KZn₂Ga₂ (P4/nmm) by PBEsol -> DOS near E<sub>F</sub> (about ±0.2 eV) 0.453 states/eV per atom
SbNiSe<sub>3</sub> (C2/m), at 4.5 GPa by rVV10 -> DOS near E<sub>F</sub> (about ±0.2 eV) 0.574 states/eV per atom
Li2LuIn (Fm-3m) by PBE -> DOS near E<sub>F</sub> (about ±0.2 eV) 0.223 states/eV per atom, average electron speed at the Fermi level 3.997 10⁵ m/s
EuAu<sub>3</sub> (Fm-3m) by LDA (remark: doubtful) -> DOS near E<sub>F</sub> (about ±0.2 eV) 1.034 states/eV per atom, spin polarization near the Fermi level 73.50 %
orthorhombic AuITe₂ (Pmma), (010) biaxial strain, ε_∥ = +3%, ε_⊥ = 0 by PBE+D3(BJ) (remark: doubtful) -> DOS near E<sub>F</sub> (about ±0.2 eV) 0.127 states/eV per atom
Sn<sub>2</sub>VSe<sub>6</sub>, two-dimensional crystal, +0.75% biaxial strain in its plane by LDA -> DOS near E<sub>F</sub> (about ±0.2 eV) 0.513 states/eV per atom, spin polarization near the Fermi level 53.26 %, maximum local spin moment 0.892 μ_B
SrFe<sub>2</sub>PbO<sub>6</sub> (P4/mmm) by r2SCAN -> DOS near E<sub>F</sub> (about ±0.2 eV) 0.177 states/eV per atom, spin polarization near the Fermi level -9.45 %, maximum local spin moment 3.148 μ_B
ordered Sr<sub>0.5</sub>Ca<sub>0.5</sub>RuO<sub>3</sub> (I-42m), -1.5% biaxial strain in the (100) plane by PBE -> DOS near E<sub>F</sub> (about ±0.2 eV) 0.542 states/eV per atom, spin polarization near the Fermi level -34.30 %, maximum local spin moment 1.252 μ_B, strain-induced change in total energy 5.123 meV/atom, average in-plane stress (tensile positive) -4.142 GPa